Calculated properties

| Compound | System | Functional | Remark | Result |
|---|---|---|---|---|
| zincite (ZnO) | Na-on-Zn substitution neighboring an Ag-on-Zn substitution, charge 0, spin 1, about Cs symmetry, nucleus: Zn with 4 O at 1.95 to 1.96 Å, 3.35 Å from the atom with the most spin, mean of 2 alike | PBEsol on HSE06 geometries | - | spin-up minus spin-down electron count in the atom's Voronoi cell 0.014 electrons |
| otherwise Cl-covered Ge(001) with a (2×1) reconstruction | reaction SiH3CH3(g) → SiH3* + CH3* (dissociative adsorption) at the two atoms of one dimer (bare Ge and bare Ge), 2.56 nm² surface cell | transition-state theory on r²SCAN+rVV10 | this method missed its lab check on barriers; a higher saddle may lie on the way | log₁₀ of the rate of crossing the barrier from the gas, per free site, in s⁻¹, at p = 1 Torr and T = 300 °C -5.7; log₁₀ of the rate of crossing the barrier from the gas, per free site, in s⁻¹, at p = 1 Torr and T = 400 °C -4.7; log₁₀ of the rate of crossing the barrier from the gas, per free site, in s⁻¹, at p = 1 Torr and T = 500 °C -3.9; lg(k/s⁻¹), adsorbed state → TS, at 300 °C -2.5; lg(k/s⁻¹), adsorbed state → TS, at 400 °C -0.3; lg(k/s⁻¹), adsorbed state → TS, at 500 °C 1.3 |
| HfO2/SiO2/strained-Si0.75Ge0.25(001) stack (Si in-plane lattice parameter) | Si atom (bonded to 1 H at 1.48 Å, 2 Si at 2.32 to 2.33 Å and 1 Ge at 2.38 Å; bonded to the added H; 1.6 Å into the Si0.75Ge0.25 from the Si0.75Ge0.25/SiO2 interface at the channel's upper face) at a Si vacancy with added 3 H (charge 0; spin moment 1 μB; 2.9 Å into the Si0.75Ge0.25 from the Si0.75Ge0.25/SiO2 interface at the channel's upper face) in a stack | PBEsol ΔSCF on HSE06 geometries | atoms' shifts narrowly missed their lab check; one small model of the interface; the alloy is an ordered stand-in; the mean of any spin-split line; the frozen core made Si's shifts 12% too large in test molecules | Si 2p core-level shift relative to the same atom in the defect-free structure -0.07 eV |
| CO/α-quartz SiO2(0001) (9.7 F nm⁻²) | intact molecule, surface coverage 0.70 nm^-2 | r²SCAN+rVV10 | not checked against measurements | adsorption energy, defined as E(adsorbate/surface) − E(surface) − E(free adsorbate) -0.15 eV |